Calculated properties

1. magnesite (magnesium carbonate): PBE lowest optical phonon at the zone centre (negative if imaginary) 202.2 cm⁻¹, mean electronic relative permittivity 2.740, long-wavelength refractive index (mean over directions) 1.655, birefringence (extraordinary less ordinary index) -0.194 [experiment: refractive index = 1.65 (magnesite, orientation-averaged, visible, relative to air), size of the birefringence = 0.202 (magnesite, single crystal, at 589 nm)]